First-principles data

Q: What does GW (G0W0 from r2SCAN) give for potassium tetrafluorochlorate(III) [I4/mcm, tetragonal] (start: r²SCAN)?
A: The computed VBM–CBM gap is 8.0 eV.

Q: What does r2SCAN give for CeRuPb [P4/nmm]?
A: The computed VBM–CBM gap is 0.0 eV.